First-principles data

Calculations on the dissociation step *CHC(C)CHCHC → *CHCCHCHC + *C on the Al-terminated (10$\bar{1}$1) facet of Ni$_2$Al$_3$ with rev-vdW-DF2 yield a carbon–carbon distance in the transition structure (bond being broken) of 2.02 Å, a rigid-slab imaginary frequency at the first-order saddle point, given as a positive number of 303 cm^-1, a Q$_{ads}$^TS (Bader, net) of -6.23 e and a ZPE correction to E$_a$,fwd of -0.07 eV.